Simulation summary

Crystal; Space group; System; Method; Remark; Result; expt.
Fe₅Co₂Pt₂Ni; P2/m; -; GGA-PBE; -; net moment 1.81 μB per atom; -
ScZn₃; P6₃/mmc; (0001) slab, 4.3 Å thick film; GGA-PBEsol; -; density of states within about 0.2 eV of the Fermi level 1.080 states/eV per atom; -
TiNiGe; Pnma; (100) slab, 9.3 Å thick film; GGA-PBE; doubtful: it includes the strain energy of another functional's geometry; surface energy 2.34 J/m²; -
Sr2TiSnO6; I4/m; (100) surface, 8.3 Å film; DFT-LDA; -; surface energy 1.36 J/m²; -
NbSiC₂; P6₃mc; -; DFT-LDA; -; "lattice constant a 3.161 Å; lattice constant c 10.97 Å"; -
BiSbSe₂S; R3m; -; PET-OMat-S+D3(BJ) (machine-learned potential); -; bulk modulus 33 GPa; -
Cd10SeSTe8; Pm; -; PET-MAD-S 1.6 (machine-learned potential); -; energy of formation -0.60 eV per atom; -
C15 HfFe₂; -; zinc incorporated on the iron sublattice (Zn_Fe), site fraction 1/16; SevenNet-l3i5 (machine-learned potential); -; substitution energy 0.45 eV; -
NbMo; Cmmm; (010) slab, 18.4 Å thick film; AM05; doubtful: it includes the strain energy of another functional's geometry; surface energy 2.70 J/m²; -
hexagonal diamond silicon; -; (101̄0) slab, film thickness: 13.3 Å, termination: H; PBE0@PBE; doubtful: differences from other cells or methods may come from unequal k-meshes, smearings or other settings; calculated smallest direct gap 2.031 eV; bulk Si (Fd-3m): smallest direct gap = 3.37 eV (0 K, at Gamma point)
La₂Y₂ScAl₃O₁₂; P4̄; -; GGA-PBEsol; doubtful: the cell and its end members may not have kept one structure; energy of mixing from LaYAl2O6 and LaYSc2O6 in the I-42m structure 7.734 meV/atom; -
magnesium dichloride; P4₂/mnm; sulfur incorporated on the chlorine sublattice (S_Cl), (001)-oriented, in-plane biaxial strain of -1%, 1 of 16 sites doped; GGA-PBE; -; substitution energy 2.70 eV; -
alpha-Ga2O3; R-3c; neutral O vacancy, 40-atom cell; r²SCAN; -; "mean outward shift of the defect site's first shell of neighbours -0.089 Å; largest shift of a host atom 0.302 Å"; -
TaVC; P3m1; (11-20) surface, 6.1 Å film; GGA-PBE; -; work function 3.58 eV; -
CsRbK2Nb4O12; I4/mmm; -; GGA-PBEsol; -; volume 13.0 Å³ per atom; -
WMoSi₄; C2/m; (100) slab, 3.9 Å thick film; GGA-PBE; -; work function 4.55 eV; -
SnSiGe₂; R3m; -; GGA-PBE; -; density of states within about 0.2 eV of the Fermi level 0.040 states/eV per atom; -
magnesium metasilicate; -; film, in (100) orientation,, ~10 Å thick, indexed on the ordered crystal's axes; GGA-PBEsol; -; calculated band gap 3.18 eV; -
Sc₆InN₇; C2/m; neutral scandium vacancy defect (v_Sc) (site 3 of 3), 42-atom cell, chemical potentials of the pure elements; r²SCAN; -; defect formation energy 10.15 eV; -
ScInSe₃; P3m1; -; optB88-vdW; -; hole mass (harmonic mean over directions) 0.402 m_e; -
ZrTaCN; R3m; neutral nitrogen vacancy defect (v_N), supercell of 28 atoms; GGA-PBE; -; "mean outward shift of the defect site's first shell of neighbours 0.051 Å; largest shift of a host atom 0.068 Å"; -
Si₃GeSn₂; I4̄m2; -; GGA-PBEsol; -; "shear modulus (Hill average) 42.57 GPa; Young's modulus (Hill average) 105.3 GPa; elastic constant C11 129.1 GPa; elastic constant C12 23.68 GPa; elastic constant C13 46.27 GPa"; -
W₂Mo; Fmmm; (010) slab, 6.8 Å thick film; PET-OMat-S (machine-learned potential); -; surface energy 3.09 J/m²; -
Ga2AsI; Cm; -; r2SCAN+rVV10; doubtful: it includes the strain energy of another functional's geometry; energy of formation -0.24 eV per atom; -